ordered In0.5Ga0.5S0.75Se0.25 [No. 160], V(Se)^{0}, 32-atom supercell, referenced to the pure elements; HSE06+D3(BJ) (remark: doubtful: it includes the strain energy of another functional's geometry); ΔEf 3.57 eV
PtAu2Cu4 [I4/mmm], neutral Cu-on-Au antisite, 28-atom cell, from the pure elements; r2SCAN+SOC (remark: doubtful: it includes the strain energy of another functional's geometry); ΔEf 0.39 eV
Li2TaO3 [C2/m], neutral Ta vacancy, 36-atom cell, from the pure elements; DFT (PBEsol); ΔEf -0.63 eV
BaScB2O6 [No. 148], Sc(Ba)^{0}, 40-atom supercell, referenced to the pure elements; DFT (PBEsol); ΔEf -0.10 eV
TiZrCN [No. 160], V(Ti)^{0}, 28-atom supercell, referenced to the pure elements; SG4 (remark: doubtful: it includes the strain energy of another functional's geometry); ΔEf 6.37 eV
SrMg2Rh2 [I4/mmm], neutral H interstitial, 25-atom cell, from the pure elements; SevenNet-0 (machine-learned potential); ΔEf -0.68 eV
Hf2RhAl3 [No. 166], Al(Rh)^{0}, 24-atom supercell, referenced to the pure elements; r2SCAN meta-GGA; ΔEf 1.40 eV
Pb5SnS5Te [No. 156], Sn(Pb)^{0} (site 5 of 5), 36-atom supercell, referenced to the pure elements; rVV10; ΔEf 0.16 eV
Co5Ni2Al7 [No. 12], Ni(Al)^{0} (next to 6 Al, 6 Co and 2 Ni), 28-atom supercell, referenced to the pure elements; HSE06 hybrid DFT (remark: doubtful: it includes the strain energy of another functional's geometry); ΔEf 1.17 eV
Mg14YSc [No. 123], Y(Sc)^{0}, 64-atom supercell, referenced to the pure elements; DFT-LDA (remark: doubtful: it includes the strain energy of another functional's geometry); ΔEf -0.34 eV
La2Rh3GaSi4 [P-4m2], neutral Si vacancy (site 3 of 3), 30-atom cell, from the pure elements; TM (remark: doubtful: it includes the strain energy of another functional's geometry); ΔEf 2.69 eV
ordered MoSSe0.75Te0.25 [No. 8], V(Se)^{0} (site 1 of 3), 24-atom supercell, referenced to the pure elements; r2SCAN+D3(BJ); ΔEf 3.08 eV
CsTaP2O8 [No. 12], P(i)^{0}, 48-atom supercell, referenced to the pure elements; DFT-LDA (remark: doubtful: it includes the strain energy of another functional's geometry); ΔEf 3.02 eV
MgAu5Cu4 [P4/mmm], neutral Cu vacancy (next to 8 Au and 6 Cu), 40-atom cell, from the pure elements; r2SCAN meta-GGA; ΔEf 0.50 eV
TaSi7C8 [No. 8], Ta(Si)^{0} (site 7 of 7), 32-atom supercell, referenced to the pure elements; r2SCAN+SOC; ΔEf 2.78 eV
MgHf4Zr5 [No. 123], N(i)^{0}, 40-atom supercell, referenced to the pure elements; SG4 (remark: doubtful: it includes the strain energy of another functional's geometry); ΔEf -4.09 eV